4H-SiC (space group P63mc), B on Si's site next to C on Si's site, 4H polytype, charge 0, spin 1/2, on the quasi-cubic site of Si and the quasi-cubic site of Si, about C1 symmetry, nucleus: Si with 4 C at 1.87 to 1.90 Å, 1.9 Å from the atom with the most spin | hybrid DFT (HSE06) | net spin on the atom (in its Voronoi cell) 0.006 electrons | net s spin on the atom (in its PAW sphere) -0.004 electrons | net p spin on the atom (in its PAW sphere) -0.009 electrons | net d spin on the atom (in its PAW sphere) 0.010 electrons
HfO2 (space group Pca21), F on O's site next to F on O's site, charge +1, spin 1/2, on the O site with 3 Hf at a mean 2.10 Å and the O site with 3 Hf at a mean 2.10 Å, about C1 symmetry, nucleus: Hf with 7 O at 2.06 to 2.23 Å, 3.33 Å from the atom with the most spin | DD-PBE0 on HSE06 geometries (remark: this charge is never the stable one; the electron may be partly the host's own) | net spin on the atom (in its Voronoi cell) 0.065 electrons
alpha-quartz SiO2 (space group P3221), Hf on Si's site next to interstitial Cu, charge 0, spin 1/2, about C1 symmetry, nucleus: Si with 4 O at 1.59 to 1.62 Å, 4.72 Å from the atom with the most spin | hybrid DFT (HSE06) (remark: this charge is never the stable one) | net spin on the atom (in its Voronoi cell) 0.002 electrons | net s spin on the atom (in its PAW sphere) 0.001 electrons | net p spin on the atom (in its PAW sphere) 0.001 electrons
zinc blende SiGe, W incorporated on the Si sublattice (WSi), an ordered alloy, charge 0, spin 1, about Td symmetry, nucleus: Ge with 3 Si at 2.40 Å and 1 W at 2.49 Å, 2.49 Å from the atom with the most spin, mean of 4 alike | hybrid DFT (HSE06) | net spin on the atom (in its Voronoi cell) 0.002 electrons | net s spin on the atom (in its PAW sphere) -0.010 electrons | net p spin on the atom (in its PAW sphere) -0.038 electrons | net d spin on the atom (in its PAW sphere) 0.014 electrons
θ-Al2O3, Hf incorporated on the Al sublattice (HfAl), charge 0, spin 1/2, on the Al site with 6 O at a mean 1.93 Å, about Cs symmetry, nucleus: Al with 4 O at 1.76 to 1.79 Å, 3.0 Å from the atom with the most spin, mean of 2 alike | DD-PBE0 on HSE06 geometries | net spin on the atom (in its Voronoi cell) 0.086 electrons
monoclinic ZrO2 (space group P21/c), Ta on Zr's site next to a vacancy of O, charge 0, spin 1/2, on the O site with 4 Zr at a mean 2.21 Å, about C1 symmetry, nucleus: Ta with 6 O at 2.03 to 2.22 Å, part of the defect and with the most spin | PBEsol on HSE06 geometries | net spin on the atom (in its Voronoi cell) 0.461 electrons
hexagonal La2O3 (space group #164), complex of Ge incorporated on the La sublattice and F incorporated on the O sublattice (GeLa–FO), charge +1, spin 1/2, on the O site with 6 La at a mean 2.73 Å, about Cs symmetry, nucleus: La with 7 O at 2.34 to 2.70 Å, 3.48 Å from the atom with the most spin | DD-PBE0 on HSE06 geometries (remark: this charge is never the stable one) | net spin on the atom (in its Voronoi cell) 0.005 electrons
c-Si, complex of a Sn substitutional and an Au substitutional (SnSi–AuSi), charge +1, spin 1, about C3v symmetry, nucleus: Si with 4 Si at 2.35 to 2.36 Å, 7.72 Å from the atom with the most spin, mean of 6 alike | hybrid DFT (HSE06) (remark: the ground state is unsure) | net spin on the atom (in its Voronoi cell) 0.014 electrons | net s spin on the atom (in its PAW sphere) 0.001 electrons | net p spin on the atom (in its PAW sphere) 0.006 electrons | net d spin on the atom (in its PAW sphere) 0.001 electrons
wurtzite AlN (space group #186), complex of a vacant N site and Ga incorporated on the Al sublattice (VN–GaAl), charge 0, spin 1/2, about C1 symmetry, nucleus: Ga with 3 N at 1.97 to 2.00 Å, part of the defect and with the most spin | PBEsol on HSE06 geometries | net spin on the atom (in its Voronoi cell) 0.244 electrons
ZB GaAs, complex of Si incorporated on the As sublattice and a Ga antisite on the As site (SiAs–GaAs), charge 0, spin 1/2, about C1 symmetry, nucleus: Ga with 3 As at 2.42 to 2.49 Å and 1 Ga at 2.50 Å, 2.5 Å from the atom with the most spin | hybrid DFT (HSE06) (remark: sensitive to the k-mesh) | net spin on the atom (in its Voronoi cell) 0.102 electrons | net s spin on the atom (in its PAW sphere) 0.012 electrons | net p spin on the atom (in its PAW sphere) 0.076 electrons | net d spin on the atom (in its PAW sphere) 0.008 electrons
diamond-cubic Ge, Ti in an interstitial position (Ti_i), at the measured lattice, charge +2, spin 1, about C3v symmetry, nucleus: Ge with 4 Ge at 2.44 to 2.45 Å, 6.19 Å from the atom with the most spin, mean of 6 alike | DD-PBE0 on HSE06 geometries | net spin on the atom (in its Voronoi cell) 0.004 electrons
HfZrO4 (space group #7), Sb incorporated on the Hf sublattice (SbHf), polar orthorhombic phase, Hf and Zr in alternate (001) planes, charge 0, spin 1/2, about C1 symmetry, nucleus: Hf with 7 O at 2.06 to 2.26 Å, 3.69 Å from the atom with the most spin | DD-PBE0 on HSE06 geometries (remark: this charge is never the stable one) | net spin on the atom (in its Voronoi cell) 0.005 electrons